crystal & space group & system & theory & mean distance to the closest neighbouring atom [angstrom] & average V-site bond length (10 nearest neighbors) [angstrom] \\
\hline
hexagonal Ge2 V1 & P6$_2$22 & lattice parameters set to TiGe$_2$ values & r²SCAN & 2.671 & 2.770 \\